Simulation summary

Formula & Symmetry & Theory & Interband ε2 (3 eV) & Interband ε2 (5 eV) \\
\hline
Rh4CaGe2 & P4_2/mnm & DFT-r2SCAN & 14 & 5.5 \\